Calculated properties

Crystal & System & Method & Remark & Reacting H-I distance at the transition state [Å] & Reacting Hf-O distance at the transition state [Å] & Reacting O-H distance at the transition state [Å] & Reacting Hf-I distance at the transition state [Å] \\
\hline
amorphous SiO2 surface with an OH density of 4.1 nm⁻² & reaction O-H* + HfI4 → O-HfI3* + HI at a full inhibitor layer of trimethoxy(propyl)silane (bound by Si(nPr)(OMe)3 + H* → SiC5H13O2* + CH4O; 2.8 per nm²), supercell area of 1.45 nm² & r2SCAN+rVV10 & one patch of a glass that a learned potential made; the slab has a lower form & 1.63 & 2.04 & 1.92 & 4.27 \\